Q: What does r2SCAN give for Cs2SnF6 (Fm-3m)?
A: The ε(0) is 6.

Q: What does PBEsol give for Mg2Cd4S4TeSe (Cm) (remark: doubtful)?
A: The ε(0) is 9.

Q: What does PBEsol give for LiAgAl2S4 (No. 82)?
A: The ε(0) is 8.

Task: estimate the PBEsol result for lithium aluminum ditelluride (No. 122).
Answer: ε(0) 8

Task: estimate the PBEsol result for GaSeS (No. 1) (remark: doubtful).
Answer: ε(0) 13

Q: What does r2SCAN give for Mg2GeO4 (R-3)?
A: The ε(0) is 6.

Task: estimate the SOGGA result for La2S2Po (No. 164).
Answer: ε(0) 16

Q: What does PBEsol give for MgAl2Se3S (No. 8)?
A: The ε(0) is 8.

Task: estimate the PBEsol result for CaZnP (No. 12) (remark: doubtful).
Answer: ε(0) 19

Task: estimate the PBEsol result for Ca3HfTi2Ir3Ga3 (Imm2) (remark: doubtful).
Answer: ε(0) 41

Q: What does PBEsol give for Li5AgI6 (P31m)?
A: The ε(0) is 5.

Q: What does PBEsol give for LaHfSbO6 (No. 149)?
A: The ε(0) is 17.

Q: What does PBEsol give for spinel magnesium scandium selenide (remark: doubtful)?
A: The ε(0) is 17.

Task: estimate the PBEsol result for MgLaCuP2 (No. 156) (remark: doubtful).
Answer: ε(0) 22

Task: estimate the PBEsol result for CsRb3Pd2H4 (No. 38) (remark: doubtful).
Answer: ε(0) 10

Q: What does PBEsol give for ordered CdSe0.25S0.75 (No. 215) (remark: doubtful)?
A: The ε(0) is 11.